KMoS (P6_3/m) was studied in DFT (r2SCAN) (remark: the magnetic order is undecided), where its magnetization M equals 0.03 μ_B/atom. LiCaZn3Al4 (P4/mmm) was studied in DFT (PBEsol), where its magnetization M equals 0.00 μ_B/atom. Within DFT (PBEsol), CaBeGe (P-6m2) is found to have a magnetization M of 0.00 μ_B/atom. NaBa2Ir (Cmcm) was studied in optB86b-vdW, where its magnetization M equals 0.00 μ_B/atom. Within HSEsol, Cu2CdTiSe4 (Pmn2_1) is found to have a magnetization M of 0.00 μ_B/atom. Within DFT (r2SCAN), SrCa(O2)2 (C2) is found to have a magnetization M of 0.00 μ_B/atom. BaPd2CdSn (P4/nmm) was studied in DFT (r2SCAN), where its magnetization M equals 0.00 μ_B/atom. Within hybrid DFT (HSE06), Ba2LaAs2Br (P-3m1) is found to have a magnetization M of 0.00 μ_B/atom.